Calculated properties

Sr3WSe6 in C2/m; PET-MAD-S 1.6 (machine-learned potential) (remark: without LO-TO splitting); ω$_{max}$(Γ) 250 1/cm
ordered In$_{0.6}$Al$_{0.4}$P$_{0.8}$As$_{0.2}$ in Imm2; PET-OMat-S (machine-learned potential) (remark: without LO-TO splitting); ω$_{max}$(Γ) 411 1/cm
Ti5Ag3 in P4/mmm; PBEsol (remark: without LO-TO splitting); ω$_{max}$(Γ) 296 1/cm
Au2 Mg1 S4 Sn1 in P$\bar{4}$2m; SevenNet-l3i5 (machine-learned potential) (remark: without LO-TO splitting); ω$_{max}$(Γ) 286 1/cm
ScMgAg2Au3 in C2; PBEsol (remark: without LO-TO splitting); ω$_{max}$(Γ) 317 1/cm
Mo1 O2 P1 Sr1 in P4/mmm; PET-OMAD-S (machine-learned potential) (remark: without LO-TO splitting); ω$_{max}$(Γ) 468 1/cm
In2 Pd1 Y6 in P$\bar{6}$2m; MACE-MPA-0 (machine-learned potential) (remark: without LO-TO splitting); ω$_{max}$(Γ) 134 1/cm
Hf1 Ru3 Si4 in Pm; PET-OMat-S (machine-learned potential) (remark: without LO-TO splitting); ω$_{max}$(Γ) 471 1/cm
Au1 F6 Ga1 K2 in C2/m; PBEsol (remark: without LO-TO splitting); ω$_{max}$(Γ) 569 1/cm
HgMgS2 in R3m; AM05 (remark: without LO-TO splitting); ω$_{max}$(Γ) 326 1/cm
ordered Cs$_{0.5}$Rb$_{0.5}$MgBi in P4mm; PET-MAD-S 1.6 (machine-learned potential) (remark: without LO-TO splitting); ω$_{max}$(Γ) 247 1/cm
anatase HfO2 in I41/amd; PBEsol (remark: without LO-TO splitting); ω$_{max}$(Γ) 656 1/cm; vs lab value: HfO2 (monoclinic, P21/c): highest zone-centre phonon = 774 cm⁻¹ (highest Raman-active mode, Raman spectroscopy)
As2 S1 Sc3 in P6$_3$/mmc; PET-OMat-S (machine-learned potential) (remark: without LO-TO splitting); ω$_{max}$(Γ) 280 1/cm
Ge2 Ni1 in C2/m; PBEsol (remark: without LO-TO splitting); ω$_{max}$(Γ) 277 1/cm
Ni4 Ta3 in I4/mmm; EAM (force field) (remark: doubtful: it relaxed to a cell whose proportions differ from the given one's by over 8%; without LO-TO splitting); ω$_{max}$(Γ) 246 1/cm
Ag1 As1 Ni1 in F$\bar{4}$3m; PET-OMat-S (machine-learned potential) (remark: without LO-TO splitting); ω$_{max}$(Γ) 212 1/cm